Computed values

crystal  case  functional  remark  segregation energy of germanium relative to the middle of the film, negative if favourable [eV per Ge]
a free-standing (001) film of 6 cation layers cut from antipolar orthorhombic (Pbca) ZrO2  indexed on a 10.1 × 5.3 × 5.1 Å cell, bare, doped with 1 Ge for Zr per 53 Å² cell, dopants in the outermost cation layer  one-shot HSE06 on r²SCAN+rVV10 orbitals and geometries  the same calculation in r2SCAN+rVV10 missed its lab check  -1.459